DFT results

At the LDA level, In substituting for Mg in BaMgAl3 (space group I-4m2) (1 in 9) shows an average DOS within approximately ±0.4 eV of the Fermi level of 0.355 states/eV per atom. According to r2SCAN+D3(BJ), Al replacing Pt (AlPt) in rhombohedral PtTe (space group R-3m) (substitution level 1/14) has a unit cell dimension a of 3.979 angstrom, a lattice parameter c of 20.01 angstrom, an average distance from the dopant site to its 6 nearest neighbors of 2.684 angstrom and a relative variation of the volume per atom of 0.250 %. At the r²SCAN level, Sn replacing Cu (SnCu) in tetragonal CaCuO₂ (space group P4/mmm) (with 8.33% tin) shows a unit cell dimension a of 3.875 angstrom, a lattice parameter c of 3.159 angstrom, an average distance from the dopant site to its 4 nearest neighbors of 2.017 angstrom and a relative variation of the volume per atom of 2.046 %. According to vdW-DF-cx, Pt3Cu4Pb (space group P-1) has an average DOS within approximately ±0.4 eV of the Fermi level of 0.348 states/eV per atom. According to r²SCAN, Ag3Al (space group R-3m) has an atomic volume of 16.8 Å3/atom. According to r2SCAN+rVV10, a neutral Pt-on-S antisite (site 3 of 3) in Pt4S3Se4Te (space group Cm) (24-atom cell) has a mean outward NN displacement Δr around the defect of -0.054 angstrom and a maximum displacement of a host atom from its unrelaxed position of 0.187 angstrom. At the r²SCAN level, a neutral B-site vacancy (VB) in tetragonal Li₂BF₅ (space group I4₁/amd) (32-atom supercell, elemental reference states) (remark: doubtful: the cell, or its vacuum, may be too small for this result) shows an E_f of 14.74 eV. According to PET-OMat-S (machine-learned potential), a neutral native Pt interstitial (Ptᵢ) in trigonal PtSeTe (space group P3m1) (45-atom supercell, elemental reference states) (remark: doubtful: it includes the strain energy of another functional's geometry) has an E_f of 1.25 eV. At the PBEsol level, Mg4Sc3TiRh4Pt4 (space group P-42m) shows an enthalpy of formation of -0.88 eV per atom. According to HSE06, trigonal Pt₇Ni₂(11-20) surface (space group P-31m) (7.1 Å thick layer) (remark: doubtful) has a work function of 5.17 eV. At the PBEsol level, Pb replacing As (PbAs) (4-fold site) in orthorhombic La₂Rh₄NiAs₃ (space group C222) (substitution level 1/9) (remark: doubtful: it relaxed to a cell whose proportions differ from the given one's by over 8%) shows an average DOS within approximately ±0.4 eV of the Fermi level of 0.807 states/eV per atom, a total magnetization of the cell of 0.000 μ_B and a maximum spin magnetic moment on a single atom of 0.000 μ_B. According to MACE-MPA-0 (machine-learned potential), orthorhombic Nb₆TaMo₄Ti (space group Immm) has an enthalpy of formation of -0.07 eV per atom. At the r²SCAN level, Sn replacing Al (SnAl) (site 2 of 2) in triclinic Ga₄Al₃As₇ (space group P1) (substitution level 1/6) shows a unit cell dimension a of 5.730 angstrom, a unit-cell edge length b of 6.980 angstrom, a lattice parameter c of 9.063 angstrom, an average distance from the dopant site to its 4 nearest neighbors of 2.638 angstrom and a relative variation of the volume per atom of 2.632 %. According to PBEsol, the (0001) surface of IrPd3As8 (space group R-3) (10.4 Å film) has a surface energy of 1.32 J m⁻². According to r2SCAN+D3(BJ)-ATM, a neutral O-site vacancy (VO) in a sheet of H₃OBr (35 atoms per supercell) has a calculated largest gap near EF of 5.761 eV and a calculated gap between the highest occupied and lowest unoccupied levels of 5.761 eV. According to PBEsol+SOC, cubic thorium disulfide(111) surface (space group Fm-3m) (11.4 Å thick layer) has an electron affinity of 3.63 eV.